{"compound": "RuCoNiGe6", "space_group": "Imm2", "system": "(110) surface plane, 9.8 Å film", "method": "rev-vdW-DF2", "density of states within about 0.2 eV of the Fermi level [states/eV per atom]": 0.607}
{"compound": "magnesium telluride (MgTe)", "space_group": "P6_422", "system": "(10-10) surface plane, 14.2 Å film", "method": "r2SCAN", "ionization energy [eV]": 5.96}
{"compound": "L10 PtZn", "system": "(110) surface plane, 18.3 Å film", "method": "revPBE", "density of states within about 0.2 eV of the Fermi level [states/eV per atom]": 0.265}
{"compound": "In2AlAs3", "space_group": "I-4m2", "system": "(100) surface plane, 8.4 Å film", "method": "HSEsol", "electron affinity [eV]": 3.80}
{"compound": "ordered MnS0.5Se0.5", "space_group": "R-3m", "system": "I incorporated on the Se sublattice, 1 in 7", "method": "PBEsol", "remark": "doubtful", "net spin moment of the cell [μB]": 0.002, "largest spin moment on one atom [μB]": 3.905}
{"compound": "InGa2Al2As5", "space_group": "R3m", "method": "PET-MAD-S 1.6+D3(BJ) (machine-learned potential)", "remark": "without LO-TO splitting", "highest zone-center phonon frequency [cm-1]": 381}
{"compound": "FeNi2", "space_group": "I4/mmm", "system": "Ru incorporated on the Fe sublattice, 1 in 9", "method": "PBE", "substitution energy [eV]": 0.66}
{"compound": "AgReO4", "space_group": "I41/a", "system": "neutral Ag vacancy, 48-atom cell", "method": "PBE0+D3(BJ)", "remark": "doubtful: the result may have an error that comes from the set-up or the analysis", "computed gap between filled and empty levels [eV]": 0.000}
{"compound": "diamond-cubic germanium", "system": "(111) surface plane, 6.7 Å film, hydrogen-capped", "method": "r2SCAN", "electron affinity [eV]": 3.98}
{"compound": "thallium gallium telluride (TlGaTe2)", "space_group": "I4/mcm", "system": "(100) surface plane, 4.2 Å film", "method": "HSE06@PBE", "electron affinity [eV]": 4.26}
{"compound": "TaMo3S6Te2", "space_group": "P-6m2", "system": "Sb incorporated on the Te sublattice, 1 in 6", "method": "PBE+D3(BJ)", "lattice constant a [Å]": 3.247, "lattice constant c [Å]": 25.06, "mean distance from the doped site to its 3 nearest neighbours [Å]": 2.792, "change in volume per atom [%]": -0.395}
{"compound": "InGaAlBSb4", "space_group": "Cm", "method": "PBE+SOC", "density of states within about 0.4 eV of the Fermi level [states/eV per atom]": 0.106}